rev-vdW-DF2 run on the reaction Hf(NH3)CpCl2* → Hf(NH2)CpCl2* + H* on Hf/N-terminated HfN(100) (remark: this method puts whole depositions too far uphill) finished: reaction energy (each species adsorbed separately) = -1.75 eV
B3LYP-D4/C-PCM run on the aqueous cleavage of the Y-O bond of YCl2(H2O)-OY(OH)2(H2O) (a cluster model of Y2O3) by water, 3 further explicit waters, in pure water, hydrolysis (remark: this method missed its lab check; the metal has fewer neighbors than in many solids, so may react far more easily than its film; the metal may hold too few waters; ωB97M-V's barriers on metals are below measured ones; forms with a further bridge, which can be much lower, were left out) finished: Gibbs energy rise at 25 °C (between the two points that set ωB97M-V's barrier) = 51.1 kJ/mol